Computed values

Formula, Space group, System, Functional, Remark, Result
Cr at the coincidence interface of Ir(111) with O-terminated α-quartz SiO2(0001), -, "one solute atom per 0.83 nm², matched at 13:4 surface cells, rotated by 13.9°, SiO2 strained by -0.4% and -0.4%", DFT-PBEsol, "not checked against measurements; an idealized interface, with no sites tried inside the SiO2; the partner has distorted", "ΔE_seg for the most stable segregation site, bulk Ir substitutional reference (negative = attractive) -0.82 eV"
alpha-Al2O3, R-3c, "C on Al's site next to Mg on Al's site, charge +2, spin 1, about C1 symmetry, nucleus: Mg with 6 O at 1.94 to 2.25 Å, part of the defect, 1.97 Å from the atom with the most spin", DFT-HSE06, the isotropic part lacks core polarization, isotropic hyperfine constant a(²⁵Mg) 1.26 MHz; anisotropic ²⁵Mg hyperfine coupling constant b (A∥ = a + 2b) -0.17 MHz
ZrSi2, #63, "dissolved K, rich limits set by the pure elements or spontaneous vacancies, ignoring other compounds", PBEsol on r²SCAN geometries, the same calculation in r2SCAN missed its lab check, "activation energy for Si-vacancy-mediated diffusion at equilibrium under Zr-rich conditions, referenced to the most stable site 0.81 eV; activation energy for Si-vacancy-mediated diffusion at equilibrium under Si-rich conditions, referenced to the most stable site 3.52 eV"
Ti solute at the Ir(111)∥BLG coincidence-lattice interface, -, "one solute atom per 0.83 nm², matched at 13:16 surface cells, rotated by 13.9°, graphene strained by -0.5% and -0.5%", rev-vdW-DF2, "not checked against measurements; an idealized interface, with no sites tried inside the graphene", "ΔE_seg for the most stable segregation site, bulk Ir substitutional reference (negative = attractive) -0.48 eV"
polar orthorhombic (Pca21) ZrO2 with Al on 3.12% of the cation sites and V on 3.12% of the cation sites, -, "stress-free, one quasi-random Zr30AlVO64 cell, uniform polarization reversal with the polar and spacer layers swapping roles", DFT (LDA), not checked against measurements, "ferroelectric switching energy barrier 19.8 meV per formula unit; E_reversed − E_initial (dopants fixed in place) -2.1 meV per formula unit; ferroelectric polarization P_s along c, half of the total reversal 2P_s 49.9 μC/cm²"
the gas-phase ligand exchange TaH2Br3 + SiH4 → TaH3Br2 + SiH3Br, -, -, ωB97M-V//ωB97X-D3(BJ), not checked against measurements, Δ_rH(298 K) 63.0 kJ mol⁻¹; reaction free energy ΔG at 100 °C and 1 bar 52.2 kJ mol⁻¹; reaction free energy ΔG at 200 °C and 1 bar 48.7 kJ mol⁻¹; reaction free energy ΔG at 300 °C and 1 bar 45.0 kJ mol⁻¹; reaction free energy ΔG at 400 °C and 1 bar 41.1 kJ mol⁻¹
Mn(C9H9S)(CO)3(cr), -, "molecular crystal, space group P21/m, 2 formula units per primitive cell", rev-vdW-DF2, -, mean Mn–C bond distance 2.030 angstrom; closest intermolecular C···H contact 2.82 angstrom; closest intermolecular O···H contact 2.58 angstrom; closest intermolecular S···H contact 2.98 angstrom; closest intermolecular Mn···O contact 4.22 angstrom
diffusion of subsurface H toward the stepped Rh(211) surface, -, "1.4 H atoms/nm², from its most stable site up to 2.15 Å deep to that on the surface", BEEF-vdW on rescaled rev-vdW-DF2 geometries, the same calculation in rev-vdW-DF2 missed its lab check, ZPE-uncorrected overall barrier 0.07 eV
BN, #216, "interstitial Fe atom, charge -1, 1 unpaired electron, no free-carrier scattering", HSE06 (partly with r²SCAN force constants) + T-matrix and Boltzmann transport, "the same calculation in r2SCAN missed its lab check on dopants that give free carriers; the defect's scattering is probably a little low; leaves out scattering by the defect's spin or reorientation; may not be converged in the phonon mesh; from a small supercell, whose images affect the defect strongly", "lattice thermal conductivity (LTC) with 1 × 10^17 defects/cm^3 at T = 300 K 898 W/m·K; phononic thermal conductivity at 300 K with 1 × 10¹⁸ defects per cubic centimeter 852 W/m·K; κ_ph (T = 300 K, n_def = 1 × 10¹⁹ cm⁻³) 622 W/m·K; lattice thermal conductivity at 300 K for a defect concentration of 1 × 10²⁰ cm⁻³ 243 W/m·K"
an α-In2Se3-type monolayer of In2S2Se (S-In-S-In-Se from the bottom), -, "the polar form is the one with its fourfold metal below, in the reversed form with its fourfold metal above, on the polar form's lattice", DFT-PBEsol, not checked against measurements, calculated bandgap energy 1.43 eV
substitutional B at the Ti site 5.1 Å below the Si/Ti-terminated TiSi(210) surface, -, "axes b < c < a, B relaxes off the site", RPBE on rescaled rev-vdW-DF2 geometries, the same calculation in rev-vdW-DF2 missed its lab check on pure metals, "substitution energy of B for Ti (B referenced to gas-phase BH3 minus 3/2 H2, Ti to solid Ti) 2.91 eV"
HCOO_ads on iridium (100), -, -, optB88-vdW//rev-vdW-DF2, the same calculation in rev-vdW-DF2 missed its lab check, "formation energy relative to H2O(g), CH4(g) and H2(g) 0.84 eV"
Al3Ir, #194, "free-standing 0.43 nm thick (11-20) film, 2 atomic layers, 300 K, current along [0001]", PBEsol + non-self-consistent spin-orbit coupling on rescaled r²SCAN geometries, not checked against measurements, G_ball/W (ΔE_F = -0.2 eV) 2.74 G₀/nm; G_ball/W (ΔE_F = -0.1 eV) 2.55 G₀/nm; G_ball/W (ΔE_F = +0.1 eV) 3.28 G₀/nm; G_ball/W (ΔE_F = +0.2 eV) 3.03 G₀/nm
"Ta_2 on W(110)-(2×1)-O (0.5 ML, threefold hollow sites)", -, "lowest form found, including any reaction with the surface", r²SCAN+rVV10, "it reacts with the surface, and a lower structure may well be missing", "r_min(Ta-Ta) within the cluster 2.81 angstrom; distance to the nearest surface O atom 1.87 angstrom; net Bader charge of the cluster 2.63 e; cluster-projected net spin moment, Hirshfeld scheme 0.0 Bohr magnetons; adhesion energy of the cluster to the support, without cluster relaxation energy (positive = attractive) 13.71 eV"
Pd at the fcc Cu Σ17(410)[001] symmetric tilt grain boundary, -, one solute atom per 0.79 nm², RPBE, only its sign in r2SCAN was checked against measurements, "ΔW_sep per solute atom (Rice-Wang), as-cleaved solute site, negative for embrittlement 0.33 eV"
C, #227, "Sn-vacancy complex, charge 0, spin 1, about D3d symmetry, nucleus: C with 4 C at 1.51 to 1.55 Å, 1.51 Å from the atom with the most spin, mean of 6 alike", r²SCAN on HSE06 geometries, in a test radical the isotropic part was over 25% off the all-electron value, "carbon-13 contact hyperfine coupling -4.87 MHz; dipolar part of the ¹³C hyperfine interaction, (A∥ − A_iso)/2 0.44 MHz"
amorphous In-Ga mixed oxide with a molar In-to-Ga ratio of 1:1, -, "36 Ga atoms, defect-free, quenched sample 5", DFT-r2SCAN, such values missed their lab check; a learned potential made the glass, average absolute nuclear quadrupole coupling constant C_Q of ⁷¹Ga across all sites 16.2 MHz; ⁷¹Ga QCC C_Q (mean magnitude over the 23 atoms with oxygen coordination number 4) 17.4 MHz; ⁷¹Ga QCC C_Q (mean magnitude over the 11 atoms with oxygen coordination number 5) 14.5 MHz
amorphous In-Zn mixed oxide with a molar In-to-Zn ratio of 1:2, -, "O atom (neighbours Zn at 1.92 Å (which has 4 O), Zn at 1.93 Å (4 O), In at 2.08 Å (6 O)), defect-free, quenched sample 4, 1 eV broadening, energy scale calibrated to ZnO's measured peak", r²SCAN with half a core hole, such values missed their lab check; a learned potential made the glass, "O K-edge absorption threshold (taken at a cross-section of 0.25 Mb) 531.30 eV; spectral centroid E_c of the oxygen K-edge absorption in the range 528 to 548 eV 538.54 eV; E_peak (O K-edge XAS, peak 1 of 3) 534.5 eV; O K-edge absorption peak energy (2nd of 3 peaks) 538.1 eV; position of the 3rd of 3 oxygen K-edge X-ray absorption peaks 541.2 eV"
amorphous In-Ga-Zn oxide (In:Ga:Zn = 3:2:1), -, "Ga atom (bonded to 4 O; to 5 O without the defect; 3.43 Å from the defect) at interstitial H (charge -1; as a hydroxyl; nearest metals Ga at 2.4 Å, In at 2.8 Å, In at 3.0 Å, In at 3.2 Å and Ga at 3.2 Å)", DFT-r2SCAN, "such values missed their lab check; a learned potential made the glass; it may ionize in a larger cell; metals trap two of the electrons, and in HSE06 such forms are almost never as stable as charge +1; includes a lasting rearrangement of the glass", ⁷¹Ga quadrupole coupling constant (C_Q) 19.1 MHz; EFG tensor asymmetry 0.85
α-cristobalite SiO2(101) with 4.9 single silanols per nm², -, "band of the O-H stretch of hydrogen-bonded OH bonded to Si (one mode per cell) at the reacting site after the step O-H* + HfCp2Cl2 → O-Hf(C5H5)2Cl* + HCl, 1.6 nm² cell", rev-vdW-DF2, not checked against measurements; the product may have lower forms, IR intensity per cell with the field normal to the surface 170 km/mol
gaseous MoCl(NH2), -, name: amidochloromolybdenum, binary-encounter-Bethe (BEB) theory on G0W0 levels//ωB97X-D3(BJ), not checked against measurements, "rate coefficient for ionization by electron impact (Maxwell–Boltzmann distribution, k_BT_e = 2 eV) 6.8e-16 m³/s; rate coefficient for ionization by electron impact (Maxwell–Boltzmann distribution, k_BT_e = 3 eV) 4.5e-15 m³/s; rate coefficient for ionization by electron impact (Maxwell–Boltzmann distribution, k_BT_e = 5 eV) 2.4e-14 m³/s; rate coefficient for ionization by electron impact (Maxwell–Boltzmann distribution, k_BT_e = 10 eV) 1.1e-13 m³/s"
diffusion of the pair of substitutional Nb and a vacancy on Al sites along the Σ5 (310)[001] symmetric tilt grain boundary in CsCl-type IrAl, -, -, RPBE, not checked against measurements, "migration energy along [001] 2.55 eV; migration energy along [1-30] 4.67 eV; minimum migration barrier over directions, relative to the bulk value -0.94 eV; migration barrier in the easiest direction minus the bulk's, plus the segregation energy -2.21 eV"
"solution-phase Si-Si bond oxidation of Si(SiH3)2F-SiH3 (Si cluster model, oxidizer: H2SO5, solvent: water)", -, "3 further explicit waters, etchant at 1 mol/L, its parts already together, multistep oxidation", PBE0-D3(BJ)/SMD//B3LYP-D4, this method missed its lab check; the change with temperature is unreliable, "log10 k (Eyring, per bond, k in s⁻¹, 80 °C, 1 M preassociated etchant) -3.3; log10 k (Eyring, per bond, k in s⁻¹, 130 °C, 1 M preassociated etchant) -2.5"
layer of (001)-oriented m-HfO2 with an amorphous SiO2 underlayer, -, O atom (bonded to 3 Si at 1.79 to 1.80 Å; 4.9 Å from the defect's centre; 4.7 Å into the amorphous SiO2 from the interface) at an O vacancy (charge +2; 2.0 Å into the amorphous SiO2 from the interface) in a stack, r²SCAN ΔSCF on HSE06 geometries, atoms' shifts narrowly missed their lab check; one small model of the interface; atoms move off their sites; includes this model's interface dipole, "ΔBE of O 1s (reference: mean line inside monoclinic HfO2, defect absent) 4.62 eV"
GaP, #216, "recoiling Ga atom, bonded to 4 P, 144-atom cell at 0 K, kicked along [0.34 0.92 -1], 49° from pointing at a bonded neighbour, on a line that passes 1.0 Å from the Ga atom 3.7 Å ahead, one trajectory after a recoil of 11.9 eV", PBEsol on r²SCAN geometries, not checked against measurements, E_stored (relaxed defect configuration) 5.56 eV
"bare Ge(100), with buckled dimers (p(2×2))", -, "C atom (bonded to 3 H and N; one of 6 alike) of intact adsorbed ZrCp(NMe2)3, coverage 0.78 per nm²", HSE06 ΔSCF on r²SCAN+rVV10 geometries, not checked against measurements, C 1s core-level shift relative to C bonded to 3 H and N in gas-phase ZrCp(NMe2)3 0.02 eV
"F-Si(100) surface (2×1, 1 F on each dimer atom)", -, "etch step F2(g) → 2 F (together on the site's own Sn), with the surface's Si-Sn parted, and Si-F formed, and Sn-F parted (the first reaction of F2 near the Sn-Si dimer bond of (*Si)2(*SiF)SnF; Sn in place of the reacting Si atom), 1.18 nm² cell", r²SCAN+rVV10, -, ZPE correction to the reactant adsorption energy 0.02 eV; zero-point energy correction to the reaction energy relative to the separated reactants 0.03 eV
cubic Y2O3, #206, "Si substituting for Y, charge +2, C1 but nearly C2 symmetry", DFT-r2SCAN, -, ⟨d(Si–O)⟩ over 4 O neighbors of the defect Si 1.683 angstrom; total spin magnetic moment 1 Bohr magnetons
beta-Si3N4, -, "Tc substituting for Si, net spin 1 μB at charge -2 and 0 μB at charge -3, in a metastable form at charge -2", DD-r²SCAN, one charge is never the lowest (negative U), "generalized coordinate change ΔQ, charge states -2/-3 1.73 amu^½ Å; maximum ionic displacement between the -2 and -3 charge states 0.14 angstrom"
amorphous 2:3:1 indium-gallium-zinc oxide, -, "In atom (bonded to 5 O; to 6 O without the defect; 2.55 Å from the defect) at an O vacancy holding one H (charge +1; as H on metal; the missing O was bonded to 2 In and 1 Ga; nearest metals Ga at 1.9 Å, In at 1.9 Å, In at 2.5 Å, Ga at 2.9 Å and Zn at 3.0 Å)", DFT-r2SCAN, "such values missed their lab check, which had only other elements; a learned potential made the glass", ¹¹⁵In C_Q 236 MHz; EFG tensor asymmetry 0.76
bare InAs(110) surface, -, "surface In atom (bonded to 3 As, and to N of the adsorbate; 0.2 Å below the adsorbate-free surface's top heavy atom) beside the adsorbed product of the step Hf(NMe2)4 → Hf(NMe2)3* + NMe2*, coverage 0.64 per nm²", HSE06 ΔSCF on r²SCAN+rVV10 geometries, "its lab check passed, but had no case like this; the product may have lower forms", In 3d5/2 binding energy shift relative to the substrate peak -0.35 eV
TaN, #189, "dissolved Al, rich limits set by the pure elements or spontaneous vacancies, ignoring other compounds", PBEsol on r²SCAN geometries, the same calculation in r2SCAN missed its lab check; may not be converged with the cell's size; this route is in doubt, "activation energy for Ta-vacancy-mediated diffusion at equilibrium under Ta-rich conditions, referenced to the most stable site 7.13 eV; activation energy for Ta-vacancy-mediated diffusion at equilibrium under N-rich conditions, referenced to the most stable site 4.45 eV"